We ran r2SCAN on Ni$_{2}$Pt$_{3}$Ag$_{2}$ [#139] and found that its shear modulus G is 65 GPa and its Young's modulus E is 175 GPa. We ran r2SCAN on Pr2SnS5 [Pbam] and found that its shear modulus G is 34 GPa and its Young's modulus E is 89 GPa. When Sc$_{2}$Ti$_{8}$C$_{9}$ [#12] is calculated with r2SCAN, the shear modulus G is 151 GPa and the Young's modulus E is 365 GPa. When LiCa$_{3}$CuO$_{6}$ [#167] is calculated with r2SCAN, the shear modulus G is 67 GPa and the Young's modulus E is 169 GPa.